DFT (r2SCAN) run on low-quartz SiO₂(0001) with 9.7 geminal silanols per square nanometre, in which 6.3 OH per square nanometre have been exchanged for Cl, one impact of a neutral 25 eV Ar atom, 0° incidence, aim 0.1 Å from the highest Si atom, line of flight 1.97 Å from Cl at +2.7 Å and 1.32 Å from H at +1.7 Å relative to the top, T_slab = 0 K (remark: not checked against measurements; one trajectory, not a mean; too near zero to tell its sign) finished: permanent energy change of the relaxed substrate and any sputtered or scattered species at rest, referenced to the unbombarded substrate and free projectile = 0.23 eV